We ran r2SCAN+rVV10 on the etch step (*N)2(*NH)Si(CF3) + H2O(g) → (*N)2(*NH)Si(OH) + CHF3(g) (H2O replacing CF3) on β-Si3N4(0001) with 6.0 NH2 and 6.0 NH per nm² (1.50 nm² cell) and found that its length of the new Si-O bond in the product is 1.64 Å.
When the etch step (*O)3Si(NH2) + H2O(g) → (*O)2Si(NH2)(OH) + *OH (H2O breaking the Si-O back bond) on α-cristobalite SiO2(101) at 4.9 NH2/nm² (simulation cell of 1.63 nm²) is calculated with r2SCAN+rVV10 (remark: the surface is metastable, as it has a lower form), the length of the new Si-O bond in the product is 1.65 Å and the length of the new O-H bond in the product is 0.98 Å.
We ran r2SCAN+rVV10 on the etch step (*N)(*O)2Si(OH) + H2O(g) → (*N)(*O)Si(OH)2 + *OH (H2O breaking the Si-O back bond) on non-crystalline Si2N2O with functional groups at areal densities of 1.7 nm⁻² (NH2), 3.4 nm⁻² (OH) and 3.4 nm⁻² (NH) (at the Si atom initially coordinated to three O at 1.62, 1.63 and 1.63 Å and one N at 1.71 Å, breaking the 1.63 Å bond, 1.18 nm² supercell) (remark: its edge-sharing tetrahedra may be unusually reactive; one patch of a glass that a learned potential made; one site of one small amorphous model; the surface is metastable, as it has a lower form) and found that its length of the new Si-O bond in the product is 1.66 Å and its length of the new O-H bond in the product is 0.97 Å.